{"compound": "Pd1 Te4 V1", "space_group": "Cm", "method": "optB86b-vdW", "density of states within about 0.2 eV of the Fermi level [states/eV per atom]": 0.660, "spin polarisation near the Fermi level [%]": 34.11, "largest spin moment on one atom [μB]": 1.089}
{"compound": "VFeGa", "space_group": "I4mm", "system": "(110) surface, 6.0 Å film", "method": "r2SCAN", "density of states within about 0.2 eV of the Fermi level [states/eV per atom]": 1.059}
{"compound": "Co1 Pd3", "space_group": "I4/mmm", "system": "(1 0 0) surface, film 3.8 angstroms in thickness", "method": "PBEsol+SOC", "density of states within about 0.2 eV of the Fermi level [states/eV per atom]": 1.432, "largest spin moment on one atom [μB]": 2.170, "largest orbital moment on one atom, in size [μB]": 0.092}
{"compound": "Co1 Cu1 Ti2", "space_group": "Fm-3m", "system": "(1 1 0) surface, film 6.3 angstroms in thickness", "method": "vdW-DF3-opt2", "density of states within about 0.2 eV of the Fermi level [states/eV per atom]": 1.110}